Simulation summary

Formula & Case & Method & Remark & ¹⁷O quadrupolar coupling constant C_Q [MHz] \\
\hline
amorphous InGaZnO4 of low density (5.24 g/cm³) & O atom (bonded to 1 In and 2 Zn at 1.91 to 2.11 Å), defect-free, quenched sample 3 & r2SCAN with semicore states & such values missed their lab check; a learned potential made the glass & 1.90 \\